Simulation summary

Q: What does r2SCAN+U give for Cr3O8 [P-3, trigonal]?
A: The V/N is 14 Å³/atom.

Q: What does r2SCAN+rVV10 give for FeCoRhSbAs4 [Pc]?
A: The V/N is 17 Å³/atom.

Q: What does r2SCAN+rVV10 give for Ba3Zn2O5 [P21/c, monoclinic]?
A: The V/N is 17 Å³/atom.

Q: What does r²SCAN give for perovskite GdNiO3 [Pnma, orthorhombic]?
A: The V/N is 11 Å³/atom.